DFT results

crystal, space group, case, method, remark, nitrogen-14 hyperfine interaction tensor eigenvalue closest to zero [MHz], ¹⁴N HFC principal value Aii (second largest in magnitude) [MHz], A(¹⁴N) principal value (largest in magnitude) [MHz], core contribution to A_iso(¹⁴N) [MHz]
wurtzite aluminum nitride, P6₃mc, "C replacing N adjacent to Ga replacing Al, charge +1, spin 1, about C1 symmetry, nucleus: N with 4 Al at 1.86 to 1.91 Å, 3.07 Å from the atom with the most spin", DFT-HSE06, -, 0.51, 0.57, 6.16, -1.75
c-boron nitride, -, "Si replacing B adjacent to interstitial H, charge +1, spin 1/2, about C3v symmetry, nucleus: N with 3 B at 1.57 Å and 1 Si at 1.70 Å, 3.32 Å from the atom with the most spin", DFT-HSE06, this charge is never the stable one, 4.47, 4.47, 5.68, -0.16